Simulation summary

r²SCAN+rVV10 gives Ba4ZnGaN4 (I4_1/amd) a formation energy of -0.6 eV/atom.

HSE predicts that CeHfSbO6 (P-31c) has a formation energy of -2.8 eV/atom.